When the (F_i + V_Ge) complex in zinc blende SiGe [F-43m] (ordered alloy, total magnetic moment 2 μB for q = -1 and 1 μB for q = -2) is calculated with HSE06 + one-dimensional multiphonon theory (remark: the spin is unsure; such values missed their lab check badly, and real capture can be far faster), the direct MPE electron capture cross section at 300 K (initial charge -1) is 8.2e-17 cm², the direct MPE electron capture cross section at 150 K (initial charge -1) is 3.1e-17 cm², the direct MPE electron capture cross section at 450 K (initial charge -1) is 1.1e-16 cm², the electron capture coefficient C_n at 300 K by direct multiphonon capture, initial charge state -1 is 1.7e-09 cm³/s and the E_a of the electron capture cross section around 300 K, defect initially in charge state -1 is 0.03 eV. When the reaction CH3N(CH3)CHCH(CH3)O* → CH3N(CH2)CHCH(CH3)O* + H* on Si-terminated NiSi2(111) is calculated with rev-vdW-DF2 (remark: not checked against measurements), the energy of reaction with all species adsorbed separately is -0.25 eV. When interstitial H near the a-SiO2/a-InGaZnO4 interface in structure model 2 (distance to interface 2 = 0.4 Å, in a-SiO2, CN(O) = 1 at q = +1, CN(Zn) = 1 at q = -1) is calculated with HISS (remark: one site in one model; one charge is only metastable; its depth differs with its charge; the same calculation in HSE06 missed its lab check), the thermodynamic charge-state transition energy (+1/-1) measured from the valence band top of amorphous InGaZnO4 is 3.92 eV. We ran r2SCAN+rVV10 on atomic N adsorbed on hydroxylated bixbyite Y2O3(111), with 3.1 bridging OH per nm² (surface coverage 0.52 /nm²) (remark: a bond of the surface opens) and found that its shortest interfacial N-Y bond, adsorbate N to substrate Y is 2.35 Å and its shortest interfacial N-O bond, adsorbate N to substrate O is 1.36 Å. We ran transition-state theory on rev-vdW-DF2//r2SCAN+rVV10 on the reaction Ru(chd)(CO)3 → Ru(chd)(CO)3* (between the inhibitors; Ru(chd)(CO)3 = tricarbonyl(1,3-cyclohexadiene)ruthenium) at a full inhibitor layer of pyridine (bound by pyridine → pyridine*; 2.5 per nm²) on bare Ru(0001) (1.57 nm² cell, gas at 10 Pa) (remark: not checked against measurements; from a constrained structure, not a true saddle; the inhibitors move aside, over an unknown barrier; the top may be a constrained point on the way into the layer; with estimated vibrations) and found that its Arrhenius activation energy of the surface reaction starting from the adsorbed state at 250 °C is 1.28 eV, its log10 k_fwd (k_fwd in s⁻¹, adsorbed reactant) at 250 °C is -1.7, its common logarithm of the rate coefficient for the reverse process (per second) at 250 °C is -14.7 and its log10 of the reactive sticking probability at 250 °C is -15.4. When an O atom (bonded to 3 Al at 1.74 to 1.85 Å; 3.5 Å into the amorphous Al2O3 from the electrode's outer plane) in a stack of amorphous Al2O3 film between (0001)-oriented ruthenium electrodes is calculated with LAK ΔSCF on r2SCAN geometries (remark: atoms' shifts narrowly missed their lab check; one small model of the interface; the stack has a lower, rebuilt form; the shift's zero is unsure by a few tenths of an eV), the O 1s core-level shift with respect to the mean binding energy in a-Al2O3 3–5.5 Å from the metal is -0.03 eV. We ran CCSD(T)//ωB97X-D3(BJ) on the reaction of MoO2Br2 with N2H4 to form MoO2(NH2NH)Br and HBr in the gas phase (remark: the same calculation in ωB97M-V missed its lab check on activation energies; its basis overbinds saddles with such heavy atoms, so the barrier is probably too low) and found that its ΔH_TS (298 K, singlet, step 1 of 2, vs. separated reactants) is 6.7 kJ/mol. We ran GGA-PBEsol on the band of the O-H stretch of OH bonded to Si (one mode per cell) at the reacting site after the step O-H* + Hf(OMe)4 → O-Hf(OMe)3* + MeOH on α-cristobalite SiO2(101) with a single-silanol density of 4.9 nm⁻² (slab model with a cell area of 1.6 nm²) (remark: not checked against measurements; the product may have lower forms; rough, from few k-points) and found that its in-plane infrared intensity I_x + I_y per cell is 150 km/mol. When the aqueous cleavage of the Si-O bond of Si(OSi(OH)3)2F-OSi(OH)3 (a cluster model of SiO2) by water (helped by H3PO4) (3 additional explicit water molecules, 1 M etchant, associative mechanism) is calculated with r2SCAN-D4/SMD//B3LYP-D4 (remark: this method missed its lab check; the change with temperature is unreliable), the base-10 logarithm of the per-bond Eyring rate in s⁻¹ at 80 °C and an etchant concentration of 1 mol L⁻¹ is 2.3 and the base-10 logarithm of the per-bond Eyring rate in s⁻¹ at 160 °C and an etchant concentration of 1 mol L⁻¹ is 1.9. We ran LDA on perovskite-structured NdInO3 (Pnma, cell relaxed at zero pressure, pseudocubic frame with a ≤ b ≤ c) (remark: this method missed its lab check) and found that its a is 4.026 Å, its unit-cell edge length b is 4.049 Å, its lattice constant c is 4.049 Å and its cell volume per formula unit is 65.90 Å3. When the reaction Si-H + H2O → Si-OH + H2 of one molecule with one Si-H bond in a-SiN:H with 20 at.% H (Si44N62H26 model) (at one 1.48 Å Si–H bond selected for a low transition-state energy, attacked Si coordinated by 1 H and 3 N, leaving H by 1 Si) is calculated with PBE0-D3(BJ) on r2SCAN+rVV10 geometries (remark: barely checked against measurements; the glass is a bond-switching model; other bonds change too; probably about 0.2 eV too low, to judge by coupled cluster on molecules), the TS energy (relative to the isolated molecule and bare glass) is 0.91 eV and the transition-state energy above the molecule's lowest state beside the bond is 1.67 eV. When the gas-phase oxidative addition WCp2 + H2 → WH2Cp2 is calculated with r2SCAN-D4//ωB97X-D3(BJ) (remark: the same calculation in ωB97M-V missed its lab check on activation energies; spin-contaminated; strong spin-orbit coupling is left out), the enthalpy of activation at 298 K (singlet pathway, from separated reactants) is 38.2 kJ/mol. When the gas-phase dissociative electron attachment e⁻ + WBr3 → WBr2 + Br⁻ is calculated with B2GP-PLYP-D3(BJ)//ωB97X-D3(BJ) (remark: not checked against measurements), the 0 K thermochemical limit for the reaction is 0.69 eV. When the gas-phase protolysis Si(CH3)3(N(CH3)2) + N2H4 → Si(CH3)2(N(CH3)2)(NHNH2) + CH4 is calculated with ωB97X-D3(BJ), the reaction entropy ΔS_r (298 K, 1 bar) is -23.6 J/(mol K) and the vibrational zero-point term in Δ_rH is -3.4 kJ/mol. We ran detailed balance with unit sticking on r2SCAN+rVV10//rev-vdW-DF2 on adsorbed SiI3OCH(CH3)2 on Si-terminated C54-TiSi2(111) (remark: the same calculation in rev-vdW-DF2 missed its lab check on binding energies) and found that its log10 of the desorption rate constant in s⁻¹ at 200 °C is 10.3, its log10 of the desorption rate constant in s⁻¹ at 300 °C is 11.6 and its log10 of the desorption rate constant in s⁻¹ at 400 °C is 12.5. We ran r2SCAN + T-matrix and Boltzmann transport on the Sc_Ga defect in rhombohedral indium gallium zinc oxide [R3m] (ordered model, charge q = 0, n_def = 1×10²⁰ cm⁻³) (remark: this method missed its lab check; the real, disordered material conducts heat much less well) and found that its average mass-only phonon-defect scattering rate at 0.5 THz is 0.00071 ns⁻¹, its average mass-only phonon-defect scattering rate at 1 THz is 0.011 ns⁻¹, its average mass-only phonon-defect scattering rate at 1.5 THz is 0.056 ns⁻¹, its average mass-only phonon-defect scattering rate at 2 THz is 0.17 ns⁻¹, its average mass-only phonon-defect scattering rate at 3 THz is 0.31 ns⁻¹ and its average mass-only phonon-defect scattering rate at 4 THz is 1.4 ns⁻¹. When EtOH adsorbed on hydroxylated wurtzite ZnO(0001), with 5.6 bridging OH per nm² (non-dissociative adsorption, θ = 0.92 nm⁻²) is calculated with ωB97M-V//r2SCAN+rVV10 (remark: not checked against measurements; the slab has an unscreened polarization field; at best metastable, as a reacted form is lower in r2SCAN+rVV10; a bond of the surface opens), the adsorption energy (negative if bound) is -1.11 eV. When a neutral Ga atom on Si's site in clean Si(001)-2×1 whose outermost atomic layer is Ge (2.36 nm² simulation cell) is calculated with r2SCAN+rVV10, the mean length of the Ga atom's bonds to the host (in the ninth atomic layer) is 2.38 Å. When SiCl4* dissociation to SiCl3* + Cl* on Si-terminated PtSi(011) (cell axes ordered b < a < c) is calculated with harmonic transition-state theory on RPBE//rev-vdW-DF2 (remark: the reactant is unbound in this method, so this means little), the log10 of the forward rate coefficient in s⁻¹ at 200 °C is 4.0, the log10 of the forward rate coefficient in s⁻¹ at 300 °C is 5.5 and the log10 of the forward rate coefficient in s⁻¹ at 400 °C is 6.5. We ran DD-PBE0 on HSE06 geometries on the (N_O + N_O) complex in α-alumina (charge -1, spin 1/2, about C1 symmetry, nucleus: N with 4 Al at 1.84 to 1.99 Å, part of the defect, 2.61 Å from the atom with the most spin) and found that its a_iso(¹⁴N) is 19.7 MHz, its dipolar hyperfine coupling T of ¹⁴N (A∥ = A_iso + 2T) is 12.3 MHz, its C_Q(¹⁴N) is 2.12 MHz and its integrated spin magnetization in the atom's Voronoi volume is 0.234 electrons. When ZnEt2 adsorbed on bare Co(0001) (coverage 0.68 per nm², intact) is calculated with r2SCAN+rVV10 (remark: at best metastable, as a reacted form is lower in r2SCAN+rVV10), the shortest interfacial Zn-Co bond, adsorbate Zn to substrate Co is 2.48 Å, the shortest interfacial C-Co bond, adsorbate C to substrate Co is 2.06 Å, the largest change in Zn–C bond distance upon adsorption is 0.271 Å, the largest change in C–H bond distance upon adsorption is 0.034 Å and the largest change in C–C bond distance upon adsorption is -0.012 Å. We ran HSE06 on r2SCAN geometries on SiGe (space group F-43m) doped with N to 1.5×10²¹ cm⁻³ (6.25% substitution of Si) (ordered alloy, periodically repeated neutral dopants, lattice constants fixed at the undoped r2SCAN values, no SOC) (remark: not checked against measurements; its carriers are neither clearly free nor bound) and found that its magnetic moment per impurity atom is 0.49 μB, its spin magnetic moment at the N site is 0.02 μB and its magnetic moment on the atoms neighboring N is 0.09 μB. We ran HSE on an H interstitial near where pseudomorphic Al0.25Ga0.75N meets the (0001) face of GaN (5.2 Å into the Al0.25Ga0.75N from interface 2, the N face, (000-1), of GaN against Al0.25Ga0.75N, bonded to 1 Ga + 1 N at charge +1, bonded to 3 Ga at charge -1) (remark: one site in one model; this method missed its lab check) and found that its A_iso(1H) of the atom with the highest spin population, q = 0 is 1182.5 MHz. We ran transition-state theory on RPBE//r2SCAN+rVV10 on the etch step HF(g) → F (on 1 Al) + H (on 3 Al) (HF breaking its H-F bond) on clean (111) surface of aluminum (in-plane supercell area: 1.10 nm2) (remark: not checked against measurements) and found that its log10 of the rate per empty site in s⁻¹ for gas-phase reactant at 1 Torr crossing the barrier at 25 °C is -1.7, its log10 of the rate per empty site in s⁻¹ for gas-phase reactant at 1 Torr crossing the barrier at 250 °C is 0.4 and its log10 of the rate per empty site in s⁻¹ for gas-phase reactant at 1 Torr crossing the barrier at 600 °C is 1.7. We ran LAK on r2SCAN geometries on an O atom (bonded to 1 In and 2 Ga at 1.86 to 2.18 Å) in amorphous In-Ga-Zn oxide (In:Ga:Zn = 2:2:1) (defect-free, quenched sample 6) (remark: such values missed their lab check; a learned potential made the glass; the sign means little, as η is near 1) and found that its oxygen-17 quadrupolar coupling C_Q is 3.34 MHz. When F at the Σ11 STGB (boundary plane (113), tilt axis [1-10]) in fcc Cu (occupying Cu lattice sites, 3.14 solutes per nm²) is calculated with r²SCAN, the minimum F-Cu distance is 2.11 Å, the QTAIM (Bader) atomic charge of the F solute is -0.76 e and the GB expansion along the plane normal, referenced to the clean GB is -0.03 Å. We ran B2GP-PLYP-D3(BJ)//ωB97X-D3(BJ) on the gas-phase ion-pair formation e⁻ + IrCp(chd) → IrCp⁻ + chd⁺ + e⁻ (chd: 1,3-cyclohexadiene) (remark: not checked against measurements) and found that its 0 K thermochemical limit for the reaction is 12.07 eV. We ran rev-vdW-DF2 on the decomposition of surface-bound Al(C2H5)3I to surface-bound Al(C2H5)2I and C2H5 on aluminum-terminated Al3Ta(110) (remark: the saddle is mainly another motion than the bond's breaking) and found that its d(Al–C) at the transition state for the bond being cleaved is 3.43 Å, its ν_imag of the transition state (magnitude, slab frozen) is 19 cm-1, its Q_ads^TS (Bader, net) is -0.83 e and its zero-point vibrational energy correction to the forward reaction barrier is 0.00 eV. When Zn-doped m-Hf0.5Zr0.5O2 (P21/c), 6.25 cat% Zn, with 3.12% compensating O vacancies (no applied stress, one SQS realization with cell contents Hf15Zr15Zn2O62) is calculated with HSE (remark: not checked against measurements), the pseudocubic short-axis length is 5.146 Å, the intermediate-length cell edge in the pseudocubic setting is 5.171 Å and the longest cell edge in the pseudocubic setting is 5.309 Å. We ran ωB97M-V/C-PCM//B3LYP-D4 on Si-O bond breaking (silylated oxide or low-k film cluster: Si(CH3)3-OSi(OH)3, etching species: H2F3⁻, solvent: water) (adduct-free direct pathway, 1 M etchant, 3 added explicit waters) (remark: this method missed its lab check; the change with temperature is unreliable) and found that its base-10 logarithm of the per-bond Eyring rate in s⁻¹ at 80 °C and an etchant concentration of 1 mol L⁻¹ is -1.6. We ran transition-state theory on rev-vdW-DF2//r2SCAN+rVV10 on the reaction Hf(NMe2)4 → Hf(NMe2)3* + NMe2* (Hf(NMe2)4 = tetrakis(dimethylamido)hafnium) at a full inhibitor layer of acetic acid (bound by AcOH + OH* → C2H3O2* + H2O; 4.1 per nm²), less one molecule per cell, on a-MoO3 surface (4.1 OH nm⁻²) representing the native oxide of molybdenum (A = 1.46 nm², P = 10 Pa) (remark: not checked against measurements; from a constrained structure, not a true saddle; its electronic state is in doubt; one patch of a glass that a learned potential made; the reference layer relaxed to a lower form; with estimated vibrations) and found that its log10 k_fwd (k_fwd in s⁻¹, adsorbed reactant) at 250 °C is 9.0. When the gas-phase reaction InMe2(nBu) → InMe2 + nBu is calculated with r2SCAN-D4//PBE0-D3(BJ) (remark: not checked against measurements), the bond dissociation energy at 298 K (as an enthalpy) is 220.4 kJ/mol.